Sn in the Σ = 5 (310) symmetric tilt boundary of fcc Ir, tilt axis [001], occupying Ir lattice sites, 4.28 solutes per nm² by r2SCAN (remark: the solute changed the boundary's structure) -> shortest Sn-Ir contact 2.75 Å, Bader partial charge on the Sn solute 1.08 e, dilation normal to the GB plane relative to the clean GB 0.17 Å